| crystal | case | theory | remark | energy of the molecular precursor state relative to the gas-phase molecule plus the empty glass [eV] |
|---|---|---|---|---|
| LaAlO₃ in non-crystalline form | reaction Al-O + H2 → Al-H + H-O of one molecule with one Al-O bond, single site picked for low TS energy, d(Al–O) = 1.78 Å, attacked Al coordination 4 O, leaving O coordination 3 Al + 1 La, angles to the bond at that O = 91°, 92°, 175° | r2SCAN on r2SCAN+rVV10 geometries | not checked against measurements; a learned potential made the glass; the search is unsure in glasses with a metal | 0.10 |
| GeSe in non-crystalline form | reaction Ge-Se + HF → Ge-F + H-Se of one molecule with one Ge-Se bond, single bond of length 2.37 Å chosen for a low saddle-point energy, nearest neighbours 2 Se and 2 Ge for the attacked Ge and 2 Ge for the leaving Se, angle at the latter 113° | rev-vdW-DF2 on r2SCAN+rVV10 geometries | not checked against measurements; a learned potential made the glass | -0.34 |
| phosphosilicate glass (PSG) with P:Si = 1:8 (Si₃₂P₄O₇₄ model) | reaction P-O + HBr → P-Br + H-O of one molecule with one P-O bond, attack on P in one PO4 unit, breaking a representative 1.55 Å bond to the O that bridges 1 P and 1 Si at 152° | PBE0-D3(BJ) on r2SCAN+rVV10 geometries | not checked against measurements; the glass is a bond-switching model | -0.04 |
| porous organosilicate glass (SiCOH) with two methyl groups to three Si (modelled as Si27C18O45H54) | reaction Si-O + CH3OH → Si-OCH3 + H-O of one molecule with one Si-O bond, at one 1.62 Å bond picked as typical, with the attacked Si bonded to 3 O and 1 C, and the leaving O to 2 Si at an angle of 139° to the bond | r2SCAN on r2SCAN+rVV10 geometries | not checked against measurements; the glass is a bond-switching model | -0.20 |
| BPSG dielectric containing three boron and two phosphorus atoms per 14 silicon atoms (represented by Si₂₈B₆P₄O₇₅) | reaction Si-O + HCl → Si-Cl + H-O of one molecule with one Si-O bond, for one 1.62 Å Si–O bond chosen for its low-energy transition state, attacked Si coordinated by 4 O, leaving O by 2 Si, Si–O–Si angle 137° | PBE0-D3(BJ) on r2SCAN+rVV10 geometries | not checked against measurements; the glass is a bond-switching model | -0.55 |
| CH₂-bridged OSG (SiCOH) with CH₂ at 25% of the bridging sites (modeled as Si₃₂C₁₆O₄₈H₃₂) | reaction Si-O + H2S → Si-SH + H-O of one molecule with one Si-O bond, scission of a representative 1.62 Å bond, with 3 O and 1 C around the attacked silicon and 2 Si subtending 133° at the leaving oxygen | rev-vdW-DF2 on r2SCAN+rVV10 geometries | not checked against measurements; the glass is a bond-switching model | -0.58 |
| As₂Se₃ in non-crystalline form | reaction As-Se + HF → As-F + H-Se of one molecule with one As-Se bond, site selected for a low-lying product state, As–Se distance 2.43 Å, first shell of 3 Se for the attacked As and 2 As for the leaving Se, As–Se–As = 88° | r2SCAN on r2SCAN+rVV10 geometries | not checked against measurements; a learned potential made the glass | -0.30 |
| amorphous SiOCN network in which 11% of the atoms are hydrogen (simulation cell Si₄₀O₄₀N₁₈C₁₀H₁₄) | reaction Si-C + H2S → Si-SH + H-C of one molecule with one Si-C bond, one 1.98 Å Si–C bond selected for low transition-state and low product energies, attacked Si with 2 O, 1 N and 1 C neighbours, leaving C with 2 H and 2 Si neighbours at 97°, 109° and 140° to the bond | r2SCAN+rVV10 | not checked against measurements; the glass is a bond-switching model; includes a lasting rearrangement of the glass | 0.15 |
| CaMgSi₂O₆ in non-crystalline form | reaction Ca-O + H2 → Ca-H + H-O of one molecule with one Ca-O bond, a single bond of length 2.31 Å selected for low TS energy, target Ca bound to 6 O, departing O bound to 1 Si plus 2 Ca at 108° and 132° from the bond | r2SCAN+rVV10 | not checked against measurements; a learned potential made the glass; the search is unsure in glasses with a metal | -0.02 |
| La₂Si₂O₇ in non-crystalline form | reaction Si-O + NH3 → Si-NH2 + H-O of one molecule with one Si-O bond, at one 1.64 Å bond selected for low product energy, attacked Si coordinated by 4 O, leaving O by 1 Si and 2 La, its other bonds at 86° and 165° to the breaking bond | rev-vdW-DF2 on r2SCAN+rVV10 geometries | not checked against measurements; a learned potential made the glass; other bonds change too; the search is unsure in glasses with a metal | -0.99 |
| amorphous Al2SiO5 | reaction Si-O + H2 → Si-H + H-O of one molecule with one Si-O bond, at one 1.61 Å bond picked for a low product, with the attacked Si bonded to 4 O, and the leaving O to 1 Si and 1 Al at an angle of 113° to the bond | PBE0-D3(BJ) on r2SCAN+rVV10 geometries | not checked against measurements; a learned potential made the glass; other bonds change too; the search is unsure in glasses with a metal | -0.21 |
| amorphous carbon-doped silicon oxide (SiCOH) with a methyl/Si molar ratio of one third (represented by Si₃₀C₁₀O₅₅H₃₀) | reaction Si-O + H2S → Si-SH + H-O of one molecule with one Si-O bond, single typical site: bond length 1.62 Å, Si under attack with 4 O neighbors, departing O with 2 Si neighbors and a bond angle of 137° | r2SCAN+rVV10 | not checked against measurements; the glass is a bond-switching model | -0.09 |